formula, symmetry, case, method, remark, result
the gas-phase protolysis NbH3Cp2 + HCl → NbH2Cp2Cl + H2, -, -, ωB97X-D3(BJ), -, "length of the newly formed Nb–Cl bond in the first product 2.50 Å; Mayer bond order (MBO) of the newly formed Nb–Cl bond in the first product 0.84; Nb Hirshfeld charge (first product) 0.50 e; r(H-H) for the newly formed bond in product 2 0.76 Å; H–H Mayer bond order (newly formed bond, second product) 1.00"
rutile germanium dioxide, P4_2/mnm, "point defect Cd(Ge), most stable configuration of each charge state", hybrid DFT (HSE06), not checked against measurements, "shift of the defect formation energy on -1.5% hydrostatic volume change, q = -2, Fermi level pinned at the valence band maximum 379 meV; shift of the defect formation energy on +1.5% hydrostatic volume change, q = -2, Fermi level pinned at the valence band maximum -366 meV; E_form(ε_biax = -2%) − E_form(ε_biax = 0), (001) plane, q = -2, EF = EV 636 meV; E_form(ε_biax = +2%) − E_form(ε_biax = 0), (001) plane, q = -2, EF = EV -504 meV; strain-induced shift in formation energy for charge state q = -2 with EF at the valence band maximum, uniaxial stress along [100], ε = -1% 88 meV; strain-induced shift in formation energy for charge state q = -2 with EF at the valence band maximum, uniaxial stress along [100], ε = +1% -70 meV"
"V_O in the a-Al2O3/W(110) stack (two W(110) electrodes, O excess of 6.2 nm⁻²)", -, "in a-Al2O3, 5.7 Å from the outermost atomic plane of the electrode at interface 2, coordinated by 3 Al, 8.8×10¹³ cm⁻²", hybrid DFT (HSE06), one site in one model, "defect charge state in electronic equilibrium with the electrode 0.00 e; defect-to-electrode electron transfer (Bader charge analysis) 0.01; shortest distance across the vacancy, Al-Al 2.89 Å"
In-Zn-O in the amorphous phase (In:Zn at. ratio 1:3), -, "O atom (bonded to 1 In and 3 Zn at 1.97 to 2.13 Å), sample 6, generated by quenching, no defect introduced", HSE06 on r2SCAN geometries, such values missed their lab check; a learned potential made the glass, ¹⁷O quadrupolar coupling constant C_Q 2.22 MHz
reaction Ti(CH3)Cl3(g) + 2/3 Si3H8(g) → TiSi2(s) + 2/3 H2(g) + CH4(g) + 3 HCl(g), -, -, optB88-vdW//rev-vdW-DF2, "this method missed its lab check, putting depositions too far uphill", "ΔE_elec of reaction 1.35 eV; thermodynamic driving force as ΔG of reaction at 200 °C, each gas at 1 bar -0.06 eV; thermodynamic driving force as ΔG of reaction at 300 °C, each gas at 1 bar -0.35 eV; thermodynamic driving force as ΔG of reaction at 400 °C, each gas at 1 bar -0.64 eV"
4H-silicon carbide, -, "nearest-neighbor Sc(Si)–Si(C) pair, 4H polytype, charge 0, spin 1/2, on the quasi-cubic site of C and the quasi-cubic site of Si, about C3v symmetry, nucleus: Si with 4 C at 1.90 Å, 3.22 Å from the atom with the most spin", DD-PBE0 on HSE06 geometries, -, net spin within the atom's Voronoi cell 0.004 electrons
[Sc(H3SiO4)(OH)(H2O)4]+ in aqueous media, -, "octahedral, singlet, ligand bound by 1 O, protonated at O ×3; ligand, in any protonation state: silicate", ωB97M-V/SMD//B3LYP-D4 with no outer waters, a structure keeps a stray imaginary mode, ligand O–Sc Wiberg bond order 0.67; Sc-OH bond order (Wiberg) 0.83; minimum Sc–water Wiberg bond order 0.27; largest Sc–O(water) Wiberg bond index 0.33
gaseous Mn(CO)2, -, name: dicarbonylmanganese, binary-encounter-Bethe (BEB) theory on G0W0 levels//ωB97X-D3(BJ), not checked against measurements, peak electron-impact TICS 11.4 Å²; position of the maximum in the electron ionisation cross-section 92 eV
m-phase HfO2 (P21/c) containing barium at 3.12% and molybdenum at 3.12% of all cations, -, "0 GPa, Hf30BaMoO64 quasirandom supercell, single configuration", r2SCAN+rVV10, -, monoclinic cell angle 98.8 °; cell volume normalized per cation site 34.50 Å3
"Hf0.5Zr0.5O2 (polar orthorhombic, No. 29) doped with Al on 6.25% of cation sites and H on 3.12% of anion sites", -, "fully relaxed, one Hf15Zr15Al2O62H2 special quasirandom structure (SQS), single-domain, x_1 along the long axis and x_3 along P, with P referenced to fluorite", hybrid DFT (HSE06), not checked against measurements, piezoelectric coefficient e33 -1.40 C m⁻²; piezoelectric coefficient e31 -1.88 C m⁻²; piezoelectric coefficient e32 -1.43 C m⁻²; piezoelectric coefficient e15 -0.34 C m⁻²; piezoelectric coefficient e24 0.69 C m⁻²
monoclinic gallium oxide, -, "nearest-neighbor S(O)–V(Ga) pair, Ga site with 4 O neighbours at a mean 1.84 Å and O site with 3 Ga neighbours at a mean 1.87 Å, magnetic moment 1 μ_B at q = +2 and 0 μ_B at q = +1, metastable configuration at q = +1", DFT (r2SCAN), it has rearranged away from the named sites; one charge is never the lowest (negative U); the same atoms are lower as another defect; the host also self-traps holes; such energies were too low in their lab check, vertical emission energy for recombination of a valence band hole with the defect in charge state +1 0.67 eV
aluminum nitride, -, "nearest-neighbor Ge(Al)–V(N) pair, charge -3, spin 1/2, about Cs symmetry, nucleus: N with 3 Al at 1.79 to 1.81 Å, 2.72 Å from the atom with the most spin, mean of 2 alike", r2SCAN on HSE06 geometries, in a test radical the isotropic part was over 25% off the all-electron value, isotropic ¹⁴N hfcc 25.6 MHz; ¹⁴N anisotropic hyperfine constant b (A∥ = a + 2b) 4.88 MHz
La5Cu4As4O4Cl2, I4/mmm, r2SCAN structure, hybrid DFT (HSE06), -, ⟨vF⟩ 6.12 ×10⁵ m/s
In-Zn-O in the amorphous phase (In:Zn at. ratio 1:1), -, "O atom (of a hydroxyl; neighbours Zn at 1.90 Å (which has 4 O), Zn at 2.03 Å (4 O), In at 2.35 Å (5 O); H at 1.002 Å; 1.0 Å from the defect) at interstitial H (charge +1; as a hydroxyl; nearest metals Zn at 2.5 Å, Zn at 2.5 Å, In at 2.7 Å, In at 3.0 Å and In at 3.0 Å), spectral broadening 1 eV, measured ZnO peak used as the energy calibration standard", LAK with a full core hole on r2SCAN geometries, such values missed their lab check; a learned potential made the glass, O K-edge absorption threshold (taken at a cross-section of 0.25 Mb) 533.54 eV; absorption-weighted mean photon energy ⟨E⟩ at the O K edge from 528 to 548 eV 539.49 eV; O K-edge NEXAFS peak position (1st of 2) 535.2 eV; energy of the 2nd of 2 peaks in the O K-edge XANES 538.4 eV
layer of SiO2 on top of Si3N4, -, "Si atom (bonded to 1 O at 1.71 Å, 3 N at 1.75 to 1.81 Å and 1 Se at 2.44 Å; bonded to the added Se; 2.0 Å into the amorphous Si3N4 from the interface) at an N dangling bond (backed by two Si) with Se in place of the N (charge -2; 3.7 Å into the amorphous Si3N4 from the interface) in a stack", r2SCAN ΔSCF on HSE06 geometries, atoms' shifts narrowly missed their lab check; one small model of the interface; atoms move off their sites; the frozen core made Si's shifts 12% too large in test molecules, "EB(Si 2p, with defect) − EB(Si 2p, same atom without defect) -1.88 eV"
"Si(100)-(2×1), with one H on each dimer atom, after adding 2.5 HCl per nm²", -, "one impact of a neutral 25 eV Ar atom, incident along the normal, on a line that passes 0.89 Å from H 0.8 Å below the top and 0.40 Å from Si 2.1 Å below the top, slab at 0 K, depths below the host's highest atom, negative above it", r2SCAN molecular dynamics, "one trajectory, not a mean", potential energy gained by the system at time 394.2 fs 11.84 eV; potential energy gained by the system at time 434.8 fs 9.54 eV
the reaction MoI4* + H* → MoI3* + HI* on Si-terminated Mo3Si(110) precovered with 14.8 H per nm², -, 1.35 nm² cell, RPBE//rev-vdW-DF2, "the layer rearranges into a higher form than its reference, and a lower one may exist; an adsorbed state may be short-lived; the barrier may be far too high, as the path may not begin at the reactant's lowest pose; only an estimate, as no saddle converged", transition-state energy relative to the separately adsorbed reactants 2.20 eV
α-cristobalite SiO2(101) surface with 4.9 single silanol groups per nm², -, "band of the Si-O stretch of OH bonded to Si (mixed with the bend of OH bonded to Si; motion of the slab's own bonds; 7 modes per cell) at the reacting site before the step O-SiMe3* + BCl3 → O-BCl2* + SiMe3Cl (earlier: SiMe3(NMe2) binds at O-H and loses NMe2 as HNMe2), computational cell 1.6 nm² in area", DFT (PBEsol), such values missed their lab check in r2SCAN+rVV10, mean harmonic wavenumber weighted by IR intensity 904 cm-1
zircon-type hafnium silicate, -, "nearest-neighbor Al(Si)–Al(Si) pair, charge -1, spin 1/2, about Cs symmetry, nucleus: Al with 4 O at 1.72 to 1.73 Å, part of the defect, 3.29 Å from the atom with the most spin", hybrid DFT (HSE06), this charge is never the stable one; the isotropic part lacks core polarization, smallest-magnitude principal component of A(²⁷Al) -2.35 MHz; intermediate-magnitude principal value of the ²⁷Al hyperfine tensor -3.37 MHz; ²⁷Al principal hyperfine constant Aii (largest in magnitude) -3.81 MHz
AlAs (F-43m) with Mg on 6.25% of the Al sites (1.4×10²¹ cm⁻³), -, "periodic array of neutral dopants, at the undoped r2SCAN lattice, no spin-orbit coupling", HSE06 on r2SCAN geometries, not checked against measurements, "rms hole–defect scattering matrix element of the dopant multiplied by supercell volume Ω, for q = 0.78 Å⁻¹ at 0.18 eV from the valence band maximum 71 eV Å³"
"thermal ALD of ruthenium on Ru(10-15) from Ru(2,4-dimethylpentadienyl)2 with O2 then H2 as co-reactants", -, "doses: 10 Pa for 2 s then 100 Pa for 10 s then 100 Pa for 10 s, with 5 s purges, dmpd: 2,4-dimethylpentadienyl", a mean-field microkinetic model on optB88-vdW//rev-vdW-DF2 (worse than guessing on published processes), "this model missed its lab check; every site acts as a step edge in the model; the precursor already loosens a ligand as it lands; the model has no sink for the precursor's carbon, so any that stays limits growth; the window has gaps", "minimum temperature of the ALD window, scanned from 50 to 400 °C 50 °C"
shorted FeCAP made of (111)-oriented Pca21 Hf0.5Zr0.5O2 and Ru(0001) electrodes, -, "6 cation planes thick, ordered alloy, hcp Ru strained to fit the film, abrupt single-domain model, polarization counted from cubic fluorite, with Mo in place of the metal of the electrode's first plane at its top interface, at the top electrode", r2SCAN+rVV10, this method missed its lab check; includes any change in the interface's bonding, change in the interfacial barrier EC − EF on ferroelectric switching (P away from minus toward the electrode) -0.12 eV; effective screening length -0.015 Å
Mn-for-Al substitution at the Σ7 [-111] (321) symmetrical tilt GB of RuAl (CsCl prototype), -, segregant areal density 1.0 nm^-2, LDA + Landauer transport, the same calculation in r2SCAN missed its lab check on pure metals' clean boundaries; the solute hardly binds there; the solute's site lies off the boundary plane; what a magnetic solute adds depends strongly on the functional; may not be converged, spin-up specific resistance 2.50 fΩ m²; spin-down specific resistance 2.42 fΩ m²
HZO, Pc, "nearest-neighbor Ta(Hf)–Y(Zr) pair, polar orthorhombic phase, Hf and Zr in alternate (001) planes, charge +1, spin 1/2, about C1 symmetry, nucleus: Zr with 7 O at 1.98 to 2.32 Å, 3.1 Å from the atom with the most spin", hybrid DFT (HSE06), "a lower, rearranged state exists", CQ(⁹¹Zr) 30.2 MHz; η 0.85; net spin within the atom's Voronoi cell -0.006 electrons; site-projected net spin of s character (PAW sphere) -0.001 electrons; integrated d spin density inside the atomic PAW sphere -0.004 electrons
a-In2O3 with interstitial Cl, -, "averaged across sites, EF at the CBM, relative to half the Cl2 energy", HISS, a learned potential made the glass; not checked against measurements, E_f (q = -1) -0.85 eV
single Ti atom adsorbed on the Ta(110) surface at a biaxial tensile strain of 3%, -, -, RPBE, not checked against measurements; functionals disagree on its spin, "Ed (hopping, easiest direction) 0.325 eV"
solid Cr(C6H7N)(CO)3 (C6H7N has SMILES Nc1ccccc1), -, "crystalline molecular solid, P-1 symmetry, primitive-cell Z = 2", rev-vdW-DF2, this method missed its lab check on differences between like compounds, ZPE(gas) − ZPE(crystal) -5.0 kJ mol⁻¹
step Rh(acac)(CO)2* → Rh(CH3C(O)CHC(CH2)O)(CO)2* + H* on the (211) surface of rhodium precovered with 7.9 O atoms per square nanometre, -, "1.78 nm² cell, acac: acetylacetonate", rev-vdW-DF2, "the layer rearranges into a higher form than its reference, and a lower one may exist", "C-H bond length in the transition state (breaking bond) 1.55 Å; absolute value of the transition-state imaginary frequency, frozen slab 932 cm-1; transition-state net Bader charge of the adsorbate 0.01 e; ZPVE correction to the forward barrier height -0.18 eV"
amorphous In-Ga-Zn oxide (In:Ga:Zn = 5:1:6), -, "Zn atom (with a share of the trapped electrons; neighbours O at 1.87, 2.04 and 2.10 Å; nearest metal In at 2.52 Å; 3.88 Å from the defect) at interstitial H (charge -1; as a hydroxyl; nearest metals Zn at 2.3 Å, Zn at 2.6 Å, In at 2.7 Å, In at 2.9 Å and In at 2.9 Å)", r2SCAN ΔSCF, "not checked against measurements; a learned potential made the glass; it may ionize in a larger cell; metals trap two of the electrons, and in HSE06 such forms are almost never as stable as charge +1; includes a lasting rearrangement of the glass; without the cell's charged background, about 0.2 eV higher per unit of positive charge", ΔEB(Zn 2p) with respect to the pristine-film Zn average -0.03 eV
rocksalt tantalum carbide, -, "nearest-neighbor Nb(Ta)–V(Ta) pair, ground-state configuration along the migration path", DFT (r2SCAN), a rival form or path lies close; not checked against measurements, "algebraically smallest eigenvalue of Pij, the elastic dipole tensor (positive if the crystal expands) -4.6 eV; second-largest principal component of the elastic dipole tensor (positive if the defect expands the lattice) -4.0 eV; highest principal component of the elastic dipole tensor, P_max (positive for expansion of the host) -4.0 eV"
ditantalum nitride, P-31m, "Br trapped at a vacancy of Ta, Br coordination: 7 Ta + 4 N", DFT (r2SCAN), -, closest Br-Ta contact 2.52 Å; closest Br-N contact 2.52 Å; distance from Br to the nearest ideal Ta lattice site (vacant) 0.89 Å
HCl-induced splitting of Al(OH)2(H2O)-NHAl(OH)2(H2O) (AlN model cluster) at its Al–N bond under aqueous conditions, -, "3 extra explicit H2O, [etchant] = 1 M (pre-associated), not the lowest path found, metal first coordinates the incoming group", LC-ωPBE-D3(BJ)/SMD//B3LYP-D4, "this method missed its lab check; the metal has fewer neighbors than in many solids, so may react far more easily than its film; the metal may hold too few waters; ωB97M-V's barriers on metals are below measured ones; forms with a further bridge, which can be much lower, were left out", activation free energy at 25 °C (largest rise from the reactants or any earlier minimum) 64.3 kJ mol⁻¹